Simulation summary

* ullmannite-type IrSbSe (0 0 1) surface, 6.2 Å thick film: DFT (PBEsol) theoretical minimum vertical band gap 0.301 eV